## Si–O bond cleavage in the low-k organosilicate cluster model Si(CH₃)(OH)₂–OSi(OH)₃ by HF₂⁻ with NH₄⁺ in aqueous solution, 3 further explicit waters, etchant at 1 mol/L, its parts already together, associative path
PBE0-D3(BJ)/SMD//B3LYP-D4 results
remark: this method missed its lab check; the change with temperature is unreliable
base-10 logarithm of the per-bond Eyring rate in s⁻¹ at 80 °C and a pre-associated etchant concentration of 1 mol L⁻¹: 3.0

## amorphous In-Ga oxide (In:Ga = 3:1), O atom (bonded to 3 In and 1 Ga; 3.12 Å from the defect) at an O vacancy holding two H (charge +2; as one H on metal and a hydroxyl; the missing O was bonded to 2 In and 2 Ga; nearest metals Ga at 1.8 Å, In at 2.4 Å, Ga at 2.4 Å, In at 2.4 Å and Ga at 3.4 Å)
r2SCAN meta-GGA results
remark: such values missed their lab check; a learned potential made the glass
¹⁷O quadrupole coupling constant (C_Q): 2.79 MHz
electric-field-gradient (EFG) asymmetry η: 0.67

## CH₃CH₂I* dissociating to CH₂CH₂I* + H* on Ir(111) at 2.5 Me-amd/nm², 1.61 nm² cell, Me-amd: N,N'-dimethylacetamidinate
harmonic transition-state theory on optB88-vdW//rev-vdW-DF2 results
remark: the same calculation in rev-vdW-DF2 missed its lab check on clean surfaces' barriers
log10(kf/s⁻¹) at 200 °C: 5.1
log10(kf/s⁻¹) at 300 °C: 6.4
log10(kf/s⁻¹) at 400 °C: 7.3
common logarithm of the rate constant of the back reaction in s⁻¹ per site, at 300 °C and unit coverages: 4.5
log10 of the unblocked reaction probability per gas-surface encounter at 300 °C (no blocking by the layer): -3.2

## thermal ALD of Ti5Si3 on Si/Ti-terminated Ti5Si3(0001) from Ti(CH3)2Cp2, then SiH4, doses: 10 Pa for 2 s then 100 Pa for 10 s, with 5 s purges
a mean-field microkinetic model on optB88-vdW//rev-vdW-DF2 (worse than guessing on published processes) results
remark: this model missed its lab check; the model has no sink for the precursor's carbon, so any that stays limits growth; no growth of Ti5Si3; that may be false, as this functional puts deposition too far uphill; not yet steady
net GPC (Si, 200 °C): 0.067 atoms/nm²
net GPC (Ti, 200 °C): 0.00 atoms/nm²

## amorphous 1:4:1 indium-gallium-zinc oxide, O atom (bonded to 1 In and 2 Ga at 1.82 to 2.12 Å), defect-free, quenched sample 3
HSE06 on r²SCAN geometries results
remark: such values missed their lab check; a learned potential made the glass
¹⁷O quadrupole coupling constant (C_Q): 5.31 MHz

## amorphous 2:1:3 indium-gallium-zinc oxide, metal with a share of the trapped electrons at interstitial H (charge -1; with two electrons trapped on metals)
r²SCAN ΔSCF results
remark: not checked against measurements; a learned potential made the glass; without the cell's charged background, about 0.2 eV higher per unit of positive charge; some sites may ionize in a larger cell; some sites aren't minima in HSE06; most sites include a lasting rearrangement of the glass; most sites are probably less stable than at charge +1
mean In 3d core-level binding-energy shift over 29 In sites (relative to the In mean in the defect-free film): -0.43 eV
minimum In 3d core-level binding-energy shift over 29 In sites (relative to the In mean in the defect-free film): -1.04 eV
In 3d binding energy minus its mean over In atoms in the defect-free film, highest of 29 sites where the atom in question is In: 0.17 eV
average In 3d chemical shift for indium bonded to 3 O (6 sites, relative to the mean indium binding energy in the defect-free film): -0.33 eV
average In 3d chemical shift for indium bonded to 4 O (15 sites, relative to the mean indium binding energy in the defect-free film): -0.32 eV
average In 3d chemical shift for indium bonded to 5 O (7 sites, relative to the mean indium binding energy in the defect-free film): -0.71 eV

## SnCo (space group P6/mmm), CoSn-type structure, in shear on (0001) along [-12-10], other stresses relaxed
RPBE results
remark: the same calculation in r2SCAN missed its lab check
τ_ideal (true shear stress, first peak): 10.2 GPa

## amorphous 2:3:1 indium-gallium-zinc oxide, O atom (neighbours Ga at 1.93 Å (which has 4 O), In at 2.22 Å (6 O), Zn at 2.22 Å (4 O), In at 2.34 Å (6 O); 3.91 Å from the defect) at an O vacancy (charge +2; the missing O was bonded to 1 In and 2 Ga; nearest metals In at 1.9 Å, Ga at 2.5 Å, Ga at 2.6 Å, Ga at 3.0 Å and Ga at 3.3 Å)
r²SCAN ΔSCF results
remark: not checked against measurements; a learned potential made the glass; without the cell's charged background, about 0.2 eV higher per unit of positive charge
O 1s core-level shift (CLS) from the mean O binding energy in the pristine film: 0.17 eV

## MgO, Cd_Mg, charge +1, spin 1/2, about D2h symmetry, nucleus: O with 6 Mg at 2.07 to 2.12 Å, 2.94 Å from the atom with the most spin, mean of 4 alike
r²SCAN on HSE06 geometries results
remark: in a test radical the isotropic part was over 25% off the all-electron value
isotropic ¹⁷O hyperfine constant A_iso: -1.21 MHz
anisotropic ¹⁷O hyperfine coupling constant b (A∥ = a + 2b): -1.83 MHz

## TaN(001)/a-Al₂O₃/TaN(001) stack with 4.8 extra O atoms per nm², N atom (bonded to 5 Ta at 2.07 to 2.34 Å; 2.3 Å from the defect's centre; 4.0 Å into the electrode from the electrode's other outer plane) at interstitial O (3.3 Å into the electrode from the electrode's outer plane) in a stack
r²SCAN ΔSCF results
remark: atoms' shifts narrowly missed their lab check; one small model of the interface; the stack has a lower, rebuilt form; includes a wider rearrangement of the stack
N 1s CEBE (zero at EF, scale calibrated to one measured line): 397.07 eV
N 1s CLS vs. the average BE in the defect-free electrode interior: -1.08 eV

## GaN, Rhᵢ, charge +1, spin 1, about C3v symmetry, nucleus: Rh with 6 N at 2.22 to 2.43 Å and 6 Ga at 2.29 to 2.61 Å, part of the defect and with the most spin
r²SCAN on HSE06 geometries results
local spin population from Voronoi analysis: 1.350 electrons

## a-Ga₂O₃, Ga atom (bonded to 4 O; 3.33 Å from the defect) at an O vacancy holding one H (charge -1; as H on metal; the missing O was bonded to 3 Ga; nearest metals Ga at 1.6 Å, Ga at 1.9 Å, Ga at 2.1 Å, Ga at 3.2 Å and Ga at 3.4 Å)
r2SCAN meta-GGA results
remark: not checked against measurements; a learned potential made the glass; metals trap two of the electrons; without the cell's charged background, about 0.2 eV higher per unit of positive charge; with the core hole its sign may differ
initial-state chemical shift of the Ga 1s binding energy from its mean in the defect-free film: -0.05 eV
ΔEB(Ga 1s, initial state) with respect to the same site in the defect-free cell: 0.09 eV

## bare Co(0001), ordered monolayer of the thiol C18H38S (R-SH → RS* + ½ H2, R = octadecyl)
r²SCAN+rVV10 on rev-vdW-DF2 geometries results
remark: not checked against measurements; a small difference, which magnifies errors
ΔE per added molecule (3.81 → 4.76 molecules/nm², ΔE < 0 favorable): -3.1 eV
ΔE per added molecule (4.76 → 5.44 molecules/nm², ΔE < 0 favorable): -3.1 eV

## hexagonal La₂O₃, (N_O–Zr_La) defect complex, in its lowest form at each charge
r2SCAN meta-GGA results
remark: not checked against measurements
defect relaxation volume in charge state -2 at EF = E_VBM: 0.4 Å3
V_rel (q = -2, EF = CBM): -0.2 Å3
biaxial strain coefficient of the formation energy ((001) plane, tensile strain positive) in charge state -2, Fermi energy at the valence-band maximum: -83 meV/%
strain derivative of the defect formation energy for uniaxial stress along [100] (tensile strain positive), charge state -2, EF at the VBM, minimum over defect orientations: -81 meV/%
formation energy change per unit tensile strain under [100] uniaxial stress, highest value over orientations, q = -2, EF at the valence band maximum: 17 meV/%

## Co(acac)2 adsorbed on Si-terminated CoSi2(111) precovered with 4.7 I per nm², 1.49 nm² cell, acac: acetylacetonate
r²SCAN+rVV10//rev-vdW-DF2 results
remark: the same calculation in rev-vdW-DF2 missed its lab check on clean surfaces; may be bound too weakly, as this method favours another spin; it binds differently on the clean surface
change in adsorption energy relative to the clean surface (positive = weaker binding): 1.35 eV

## Al(C₂H₅)₃ adsorbed at Al/Ni-terminated NiAl(110) with 0.6 nm⁻² of pre-adsorbed iPr-amd, 1.64 nm² cell, iPr-amd: N,N'-diisopropylacetamidinate
rev-vdW-DF2 results
remark: this method missed its lab check on clean surfaces; the clean surface's cell may differ in width
change in adsorption energy relative to the clean surface (positive = weaker binding): -0.12 eV